Simulation summary

When Al2CrTi3C2 (space group P3m1, no. 156) is calculated with rSCAN (remark: doubtful: it includes the strain energy of another functional's geometry), the formation enthalpy is -0.6 eV/atom.